{"formula": "CHfN₃Zr₃", "sg": "P4mm", "case": "V_C×, 32 atoms per supercell", "xc": "r2SCAN+SOC", "DOS within ~0.4 eV of EF [states/eV per atom]": 0.299}
{"formula": "SrIrZnGa", "sg": "R3m", "case": "neutral Ir vacancy, 32-atom cell", "xc": "GAM", "DOS within ~0.4 eV of EF [states/eV per atom]": 0.527}
{"formula": "Sc₄Pt₂NiZn intermetallic", "sg": "R3̄m", "xc": "r2SCAN+SOC", "DOS within ~0.4 eV of EF [states/eV per atom]": 0.610}
{"formula": "niobium iridium palladium silicide Nb₂IrPdSi₂", "sg": "Pmc2₁", "xc": "r2SCAN+SOC", "DOS within ~0.4 eV of EF [states/eV per atom]": 0.468}
{"formula": "iron silicide FeSi₂", "sg": "P4/mmm", "xc": "LDA", "DOS within ~0.4 eV of EF [states/eV per atom]": 0.411}
{"formula": "C₃N₂Zr₈", "sg": "C2/m", "case": "O_C (site 2 of 2), 1/6 substitution", "xc": "HSE12s", "DOS within ~0.4 eV of EF [states/eV per atom]": 0.374}
{"formula": "GaSiTe₄", "sg": "I4̄", "xc": "r²SCAN", "DOS within ~0.4 eV of EF [states/eV per atom]": 0.620}
{"formula": "Ti3CoAl8", "sg": "P2/m", "case": "neutral Al vacancy (site 3 of 5), 24-atom cell", "xc": "PBEsol", "DOS within ~0.4 eV of EF [states/eV per atom]": 0.571}
{"formula": "zirconium titanium niobium nitride Zr₂Ti₃NbN₆", "sg": "P3m1", "case": "Hf_Zr (site 1 of 2), 1/8 substitution", "xc": "r²SCAN", "DOS within ~0.4 eV of EF [states/eV per atom]": 0.391}
{"formula": "Ti₃Sn intermetallic", "sg": "Pm3̄m", "case": "Pt_Sn, doped with 25% platinum", "xc": "r²SCAN", "DOS within ~0.4 eV of EF [states/eV per atom]": 1.253}
{"formula": "Zr2VCo2Cu", "sg": "C2/m", "xc": "LAK", "DOS within ~0.4 eV of EF [states/eV per atom]": 0.963}
{"formula": "V₄MoRh₅ intermetallic", "sg": "P4/mmm", "case": "Nb_V (site 2 of 2), doped with 25% niobium", "xc": "r2SCAN+SOC", "DOS within ~0.4 eV of EF [states/eV per atom]": 0.929}
{"formula": "TiTa₄ intermetallic", "sg": "R3̄m", "xc": "mTASK", "DOS within ~0.4 eV of EF [states/eV per atom]": 1.298}
{"formula": "Y2Pt3ZnGa4", "sg": "P-4m2", "case": "neutral Y vacancy, 30-atom cell", "xc": "r2SCAN+SOC", "DOS within ~0.4 eV of EF [states/eV per atom]": 0.477}
{"formula": "AgCuZn₂ intermetallic", "sg": "I4̄m2", "case": "Cu_Zn× (site 1 of 2), 36 atoms per supercell", "xc": "r²SCAN", "DOS within ~0.4 eV of EF [states/eV per atom]": 0.234}
{"formula": "AlAs₃Ga₅N₃", "sg": "P31m", "xc": "r2SCAN+SOC", "DOS within ~0.4 eV of EF [states/eV per atom]": 0.105}
{"formula": "S₂Te₂Y₃", "sg": "P1̄", "case": "V_Y× (next to 4 S and 2 Te), 35 atoms per supercell", "xc": "HSE06", "DOS within ~0.4 eV of EF [states/eV per atom]": 0.153}
{"formula": "C₅Si₂TiW₂", "sg": "R3m", "case": "Ge_Si (site 2 of 2), 1/8 substitution", "xc": "r²SCAN", "DOS within ~0.4 eV of EF [states/eV per atom]": 0.361}
{"formula": "ScZr₃Zn₈ intermetallic", "sg": "P3m1", "case": "Zn_Zr× (next to 3 Sc, 12 Zn and 1 Zr), 36 atoms per supercell", "xc": "LDA", "DOS within ~0.4 eV of EF [states/eV per atom]": 0.816}
{"formula": "TaNbW₂Mo₄ intermetallic", "sg": "P2/m", "xc": "r²SCAN", "DOS within ~0.4 eV of EF [states/eV per atom]": 0.443, "GH [GPa]": 117.1, "VRH-averaged elastic modulus E [GPa]": 305.9, "Poisson's ratio (Voigt–Reuss–Hill average)": 0.306, "longitudinal wave velocity of the polycrystalline aggregate [km s⁻¹]": 5.650, "vt (polycrystal) [km s⁻¹]": 2.986}
{"formula": "hafnium tantalum carbide HfTa₃C₂", "sg": "P6₃/mmc", "case": "Taᵢ×, 48 atoms per supercell", "xc": "HSE06", "DOS within ~0.4 eV of EF [states/eV per atom]": 0.396}
{"formula": "Sc6CoAg2", "sg": "Amm2", "xc": "r2SCAN+rVV10", "DOS within ~0.4 eV of EF [states/eV per atom]": 1.323}
{"formula": "Hf2MnFeIr2Al2", "sg": "P-4m2", "case": "Zn substituting for Mn, 1 in 4", "xc": "PBEsol", "DOS within ~0.4 eV of EF [states/eV per atom]": 0.629, "spin polarization P close to the Fermi level [%]": -20.76, "net spin magnetisation per cell [μB]": 1.184, "maximum local spin moment [μB]": 0.581}
{"formula": "orthorhombic LaO₃Ti", "sg": "Pnma", "xc": "r2SCAN+SOC", "DOS within ~0.4 eV of EF [states/eV per atom]": 0.457}
{"formula": "YPdAuIn intermetallic", "sg": "F4̄3m", "case": "Au_Pd×, 32 atoms per supercell", "xc": "r2SCAN+SOC", "DOS within ~0.4 eV of EF [states/eV per atom]": 0.455}
{"formula": "tantalum tungsten molybdenum sulfide Ta₂WMoS₈", "sg": "P6̄m2", "case": "Sb_S (site 2 of 4), doped with 3.12% antimony", "xc": "OFR2", "DOS within ~0.4 eV of EF [states/eV per atom]": 0.439}
{"formula": "Sc₄PdNi₂Cu intermetallic", "sg": "R3̄m", "case": "Cd_Pd, 1/4 substitution", "xc": "vdW-DF3-opt1", "DOS within ~0.4 eV of EF [states/eV per atom]": 0.747}
{"formula": "ZrAuAl2", "sg": "P4/mmm", "xc": "r2SCAN+SOC", "DOS within ~0.4 eV of EF [states/eV per atom]": 0.377}
{"formula": "Sn3Ge4Si5", "sg": "P1", "xc": "PBEsol", "DOS within ~0.4 eV of EF [states/eV per atom]": 0.119}
{"formula": "LaGaAl intermetallic", "sg": "P6₃/mmc", "case": "Pb_Ga, 1/8 substitution", "xc": "LDA", "DOS within ~0.4 eV of EF [states/eV per atom]": 0.605}
{"formula": "C₂N₄Nb₅W", "sg": "Imm2", "case": "Ta_Nb (site 1 of 3), 1/10 substitution", "xc": "r2SCAN+rVV10", "DOS within ~0.4 eV of EF [states/eV per atom]": 0.308}
{"formula": "Ag₄As₃Ba₂Sb", "sg": "C222", "case": "Sn_As (5-fold site), 1/9 substitution", "xc": "PBEsol", "DOS within ~0.4 eV of EF [states/eV per atom]": 0.344}